Calculated properties

BEEF-vdW, on RPBE's structures gives a (001)-oriented monoclinic Ti4KO4N2 surface [P21/m] (slab: large) an adsorption energy of CO by BEEF-vdW of -0.33 eV. BEEF-vdW, on RPBE's structures gives a (001)-oriented tetragonal FeMnAs surface [P4/nmm] (slab: large) an adsorption energy of CO by BEEF-vdW of -0.93 eV. BEEF-vdW, on RPBE's structures gives a (100)-oriented orthorhombic Ir3RuCsAs4 surface [Pma2] (slab: large) (remark: relaxed again to a volume 9% larger than its try's) an adsorption energy of CO by BEEF-vdW of -0.22 eV. BEEF-vdW, on RPBE's structures gives a (001)-oriented tetragonal Ni2TlS2 surface [I4/mmm] (slab: large) an adsorption energy of CO by BEEF-vdW of -0.70 eV. BEEF-vdW, on RPBE's structures predicts that the (0001) surface of ZrTa2Si2C2 [R-3m] (slab: large) has an adsorption energy of CO by BEEF-vdW of -1.16 eV.